DFT results

Crystal	Space group	Functional	d_NN(Fe–Co) [Å]
Fe₃Co	Immm, #71	r²SCAN	2.44